DFT results

formula & system & theory & remark & result \\
\hline
Si(100)-(2×1) surface with every surface dimer terminated by one Cl per atom & etch step (*Si)2(*SiCl)SiCl + HCl(g) → (*Si)(*SiCl)SiCl2 + *SiH (HCl breaking the Si-Si back bond), 1.18 nm² cell & HSE06-D3(BJ)//r2SCAN+rVV10 & not checked against measurements & reactant adsorption energy before reaction (negative means binding) -0.16 eV; energy change from the separated reactants to the product 0.21 eV \\
otherwise hydrogen-terminated Ge(001) 2x1 surface & reaction SiH4(g) → SiH3* + H* (dissociative adsorption) at the two atoms of one dimer (bare Ge and bare Ge), 2.56 nm² cell & r2SCAN+rVV10 & not checked against measurements & reactant adsorption energy (negative if bound) -0.33 eV; energy change on going from the separated reactants to the product -1.70 eV \\